## K2YScSe4 [P2/m]
HSE06 results
ΔHf: -1.9 eV atom⁻¹

## BeZnAsI [#33]
HSE06 results
calculated minimum direct energy gap: 3.06 eV
calculated E_gap with SO coupling: 2.81 eV

## ordered Ba2.5Sr0.5MgSi2O8 [#156]
NEVPT2 results
Ni²⁺ ³A_2 → ³T_2 transition energy: 0.92 eV
³T1(F) crystal-field transition energy of divalent nickel: 1.56 eV
energy of the ³T_1(³P) absorption band of Ni²⁺: 3.20 eV

## K2VSbSe2S3(011) surface [#11], slab: large
the study of adsorption in HSE06 (starting from r2SCAN+rVV10's structures) results
Ead of H using HSE06: -0.16 eV